Calculations on WS2, doped with 10^20.7 cm⁻³ Nb, grown at 900 °C with anion share 1 with HSE06 defect energies with mass action (remark: an upper limit) yield a log₁₀(compensating charge density/cm⁻³) of 12. Calculations on monoclinic Tl(BF4)F2 (space group No. 4) with hybrid DFT (HSE06) yield a theoretical E_g^dir of 3.83 eV. With VASP (PBEsol with hybrid band edges), we obtain for AlN incorporating 30% GaN and 10^15.5 zinc atoms per cm³, grown at 800 °C with anion share 1 under a hydrogen pressure of 10^0 bar and subsequently heat-treated at 800 °C (remark: hydrogen from H2 or its compound with the anion, whichever gives it the lower chemical potential) an E_A − E_V of 1.25 eV. Calculations on orthorhombic KBaAg5Al5(011) surface (space group No. 38) with RPBE yield a N adsorption energy (RPBE) of -0.19 eV. With DFT (r2SCAN), we obtain for BN: monolayer hexagonal BN with 1 C and 1 O added, and 3 B removed, structure 5c03ec a ΔE vs. initial structure of -10.25 eV. Calculations on rhombohedral SrHf(BO3)2 (space group No. 148) with r2SCAN+rVV10 yield a ρ of 5.31 g/cm3, a formation energy with respect to competing phases of 2 meV per atom and a cohesion energy of 7.07 eV atom⁻¹. With DFT (r2SCAN), we obtain for cubic Ca4P6N12Se (space group No. 217) a ρ of 2.99 g/cm3 and a cohesion energy of 5.01 eV atom⁻¹. Calculations on tetragonal DyIrSi3(103) surface (space group No. 107) with DFT (r2SCAN) yield a surface energy of 1.55 J/m². With r2SCAN+rVV10, we obtain for BiTeI (space group P3m1) an energy of exfoliation of 15.2 meV Å⁻². Calculations on orthorhombic SrAl2S4 (space group No. 66) with r2SCAN+U ΔSCF, scaled to measurement yield a first 4f–5d transition energy of divalent europium in absorption of 2.82 eV and an E_em(Eu²⁺, 5d→4f) of 2.68 eV. Calculations on orthorhombic CsBaBr3 (space group No. 62) with hybrid DFT (HSE06) yield a theoretical band gap of 5.88 eV. Calculations on trigonal Zr(HPO3)2 (space group No. 147) with r2SCAN+rVV10 yield a magnetic moment of 0.00 μB/atom. With r2SCAN+rVV10, we obtain for La4AlTe3 (space group Pm-3m) an atomic volume of 33.6 Å^3/atom. With r2SCAN+rVV10, we obtain for trigonal Nb2CSe2 (space group No. 164) a theoretical band gap of 0.00 eV. With DFT (r2SCAN), we obtain for Hf2ON2 (space group Iba2) an atomic volume of 12.7 Å^3/atom. With r2SCAN+rVV10, we obtain for tetragonal CuAlGeTe4 (space group No. 82) a magnetic moment of 0.00 μB/atom.